Computed values

Formula & Case & Theory & Remark & Binding energy of the Ru 3d5/2 photoemission line (zero at the Fermi level, calibrated using one measured line) [eV] & Ru 3d5/2 binding energy shift relative to the substrate peak [eV] \\
\hline
Ru(0001)-(1×1)-H with H in all fcc hollows & surface Ru atom (bonded to 3 H and 9 Ru, and to Al of the adsorbate; level with the adsorbate-free surface's top heavy atom) beside intact adsorbed AlH3(NMe3), adsorbed at an areal density of 0.99/nm² & RPBE ΔSCF on r2SCAN+rVV10 geometries & its lab check passed, but had no case like this & 279.59 & -0.40 \\